First-principles data

With r2SCAN meta-GGA, we obtain for Cu3Pt9Al4 (Amm2, #38) a formation energy per atom of -0.71 eV atom⁻¹. With SCAN, we obtain for FeRh2In3 (P4/mmm, #123) (remark: not the ground state; doubtful: it includes the strain energy of another functional's geometry) a formation energy per atom of -0.26 eV atom⁻¹. Calculations on SnSi2C3 (P3m1, #156) with rev-vdW-DF2 yield a formation energy per atom of 0.60 eV atom⁻¹. Calculations on Fe3Pd4 (R3, #146) with MACE-MPA-0 (machine-learned potential) yield a formation energy per atom of -0.03 eV atom⁻¹. Calculations on SbGaO3 (Pnma) with LAK (remark: doubtful: it includes the strain energy of another functional's geometry) yield a formation energy per atom of -1.60 eV atom⁻¹. With HSE06 hybrid DFT, we obtain for Ti2Nb2CN (P3m1) (remark: doubtful: it includes the strain energy of another functional's geometry) a formation energy per atom of -0.97 eV atom⁻¹. Calculations on LaTlSeTe (R3m, #160) with BLYP yield a formation energy per atom of -1.41 eV atom⁻¹. Calculations on Pb4GeSe4Te (R3m) with DFT-LDA (remark: doubtful: it includes the strain energy of another functional's geometry) yield a formation energy per atom of -0.43 eV atom⁻¹. With r²SCAN+D3(BJ), we obtain for NbPtS2Se2 (Pm) (remark: doubtful: it includes the strain energy of another functional's geometry) a formation energy per atom of -0.69 eV atom⁻¹. With MS2, we obtain for Cs2RbTl3I6 (C2/m, #12) (remark: doubtful: it includes the strain energy of another functional's geometry) a formation energy per atom of -1.18 eV atom⁻¹. Calculations on KLa2NbO6 (C2/m, #12) with r2SCAN meta-GGA yield a formation energy per atom of -3.36 eV atom⁻¹. Calculations on Pb2CdSnTe4 (Cmmm, #65) with PET-MAD-S 1.6 (machine-learned potential) yield a formation energy per atom of -0.42 eV atom⁻¹. With DFT (PBEsol), we obtain for MnSb2O6 (P-31m, #162) a formation energy per atom of -1.48 eV atom⁻¹. With LAK, we obtain for Hf4NbWN6 (Amm2, #38) (remark: doubtful: it includes the strain energy of another functional's geometry) a formation energy per atom of -1.40 eV atom⁻¹. With HSE06 hybrid DFT, we obtain for Rb2Au6SnGe (R3m, #160) (remark: doubtful: it includes the strain energy of another functional's geometry) a formation energy per atom of -0.22 eV atom⁻¹. Calculations on As5P3 (P1) (P1 order with 58% unlike pairs) with RPA@r²SCAN yield a formation energy per atom of 0.02 eV atom⁻¹. With HSE06 hybrid DFT, we obtain for Mg2Zn3SSe4 (R3m, #160) a formation energy per atom of -1.08 eV atom⁻¹. Calculations on InGaAs2 (P3m1, #156) with PBEsol+D3 (remark: doubtful: it includes the strain energy of another functional's geometry) yield a formation energy per atom of -0.22 eV atom⁻¹. With DFT (PBEsol), we obtain for Pb4GeTe5 (I4, #79) a formation energy per atom of -0.30 eV atom⁻¹. Calculations on PbNb6Se16 (Amm2, #38) with r2SCAN meta-GGA yield a formation energy per atom of -0.57 eV atom⁻¹. With r²SCAN+rVV10, we obtain for BiGa2FeO6 (R3, #146) (remark: not the ground state) a formation energy per atom of -1.74 eV atom⁻¹. With PET-OMat-S (machine-learned potential), we obtain for Rh4NiAg5 (P3m1) a formation energy per atom of 0.17 eV atom⁻¹. With r2SCAN meta-GGA, we obtain for kotulskite (PdTe) a formation energy per atom of -0.36 eV atom⁻¹. When it is measured, the formation enthalpy is -37.7 kJ/mol, or -0.195 eV/atom (kotulskite, 298.15 K). With HSE06 hybrid DFT, we obtain for PbB2Se4 (I422, #97) a formation energy per atom of -0.30 eV atom⁻¹.